Simulation summary

## Li2ZrMoO6 (R3), at 5 GPa
PBE results
length of lattice vector a: 5.138 Å
unit cell dimension c: 13.85 Å
theoretical density: 4.674 g/cc
average nearest-neighbor distance: 1.923 Å
shortest Zr–X distance (X in the first shell): 1.990 Å
longest Zr–neighbour distance in the first coordination sphere: 1.990 Å

## BeIn2SiC2 (P-6m2), on the lattice of BeAg2SiC2
rev-vdW-DF2 results
density of electronic states g(E) within roughly 0.2 eV on either side of the Fermi level: 0.276 states/eV per atom

## V₃PbC (Pm3̄m)
PBE results
length of lattice vector a: 4.106 Å

## C54-TiSi₂, +3% biaxial strain in the (001) plane
PBEsol results
density of electronic states g(E) within roughly 0.2 eV on either side of the Fermi level: 0.361 states/eV per atom
ΔE vs. the undeformed cell: 23.45 meV per atom
average in-plane stress (σxx + σyy)/2 (tensile > 0): 8.691 GPa

## GaBCO, freestanding sheet
AM05 results
remark: doubtful
electron affinity: 4.6 eV

## Mn₃Co₂PtGe₆ (Cmmm)
PBEsol results
enthalpy of formation: -0.2 eV atom⁻¹

## PdZnPb8 (C222), +0.8% biaxial strain in the (010) plane
PET-OMAD-S (machine-learned potential) results
ΔE vs. the undeformed cell: 0.547 meV per atom
average in-plane stress (σxx + σyy)/2 (tensile > 0): 0.386 GPa

## AlAs (Pa3̄)
PET-OMat-S+D3(BJ) (machine-learned potential) results
bulk modulus B: 71 GPa
expt.: AlAs (zincblende, F-43m): bulk modulus 77 GPa

## HfTiS₂Se₂, freestanding sheet, +1.5% uniaxial strain along a shortest lattice vector, other dimensions held
PW91 results
calculated bandgap: 0.2 eV

## NiMo₂ (Fm3̄m)
r²SCAN results
enthalpy of formation: 0.7 eV atom⁻¹

## δ-WN (P6̄m2), +0.8% biaxial strain in the (0001) plane
PBEsol results
lowest q = 0 optical phonon frequency ν_opt (minus sign if imaginary): 471.6 cm⁻¹

## Ir₂Co₃Al₅ (P6̄m2)
PET-OMat-S (machine-learned potential) results
enthalpy of formation: 0.0 eV atom⁻¹

## Y₂Sc₃AlN₆ (Cm)
rev-vdW-DF2 results
average electron effective mass: 0.24 m₀

## ZnSiN₂ (P3m1), +2.4% biaxial strain in the (0001) plane, other dimensions held
GW (G₀W₀@PBE) results
calculated min. direct gap: 1.429 eV

## SnCSi (Pm)
PBE results
density of electronic states g(E) within roughly 0.4 eV on either side of the Fermi level: 0.323 states/eV per atom

## In5Sb4Bi (Imm2), +1.5% biaxial strain in the (001) plane
PBEsol results
volume per atom: 36 Å³ per atom